First-principles data

hybrid DFT (HSE06) gives HfW2TiO8 (Imm2, #44) a density of states N(E) averaged over approximately EF ± 0.4 eV of 0.065 states/eV per atom.
DFT (r2SCAN) gives a neutral Au vacancy in IrAu2Zn5 (C2/m) (32-atom cell) a density of states N(E) averaged over approximately EF ± 0.4 eV of 0.278 states/eV per atom.
DFT (PBEsol) gives an Au substitutional on Rh (14-fold site) in Sc3RhPt3 (R-3, #148) (on 1 of 4 sublattice sites) a density of states N(E) averaged over approximately EF ± 0.4 eV of 0.516 states/eV per atom.
hybrid DFT (HSE06) predicts that NbPd2 (Immm, #71) has a density of states N(E) averaged over approximately EF ± 0.4 eV of 0.493 states/eV per atom.
optB88-vdW gives neutral antisite Si on the Mg sublattice in MgLaAgSi2 (I-4m2, #119) (25-atom simulation cell) a density of states N(E) averaged over approximately EF ± 0.4 eV of 0.427 states/eV per atom.
DFT (r2SCAN) gives a Ge substitutional on In in AuIn2 (Fm-3m, #225) (on 1 of 16 sublattice sites) a density of states N(E) averaged over approximately EF ± 0.4 eV of 0.318 states/eV per atom.
DFT (r2SCAN) gives a neutral vacant Ir site in Zr3IrN (Cmcm, #63) (30-atom simulation cell) a density of states N(E) averaged over approximately EF ± 0.4 eV of 0.611 states/eV per atom.
DFT (r2SCAN) predicts that AlCoNiAg (Pmmm) has a density of states N(E) averaged over approximately EF ± 0.4 eV of 0.736 states/eV per atom, an electron spin polarization in an energy window around EF of -55.95 % and a largest atomic spin magnetic moment of 1.384 Bohr magnetons.
DFT (PBEsol) predicts that a neutral vacant Al site (site 1 of 2) in AlB2P3 (P3m1, #156) (36-atom simulation cell) has a density of states N(E) averaged over approximately EF ± 0.4 eV of 0.106 states/eV per atom.
r2SCAN+D3(BJ)-ATM+SOC predicts that neutral antisite Al on the Sb sublattice in Zr4AlC2Sb (P-6m2, #187) (32-atom simulation cell) has a density of states N(E) averaged over approximately EF ± 0.4 eV of 0.356 states/eV per atom.
r2SCAN+SOC predicts that PtCu5 (Cm) has a density of states N(E) averaged over approximately EF ± 0.4 eV of 0.373 states/eV per atom.
DFT (PBEsol) predicts that AlCoNiCu (Pmmm, #47) has a density of states N(E) averaged over approximately EF ± 0.4 eV of 0.850 states/eV per atom, an electron spin polarization in an energy window around EF of -39.24 % and a largest atomic spin magnetic moment of 0.758 Bohr magnetons.
DFT (PBEsol) gives an As substitutional on Si (next to 6 Co, 1 Fe and 6 Si) in FeCo3Si4 (R3, #146) (on 1 of 16 sublattice sites) a density of states N(E) averaged over approximately EF ± 0.4 eV of 0.623 states/eV per atom, an electron spin polarization in an energy window around EF of -14.97 %, a net μ_spin per cell of 2.397 Bohr magnetons and a largest atomic spin magnetic moment of 0.301 Bohr magnetons.
DFT (r2SCAN) gives Nb2IrPdSi2 (Pmc2_1, #26) a density of states N(E) averaged over approximately EF ± 0.4 eV of 0.466 states/eV per atom.
DFT (LDA) gives an Al substitutional on Sn (site 1 of 2) in ZrSn3Se8 (P2/m, #10) (on 1 of 9 sublattice sites) a density of states N(E) averaged over approximately EF ± 0.4 eV of 0.405 states/eV per atom.
TM predicts that V4GeSiN2 (P-6m2, #187) (remark: doubtful: the cell isn't fully relaxed) has a density of states N(E) averaged over approximately EF ± 0.4 eV of 0.784 states/eV per atom.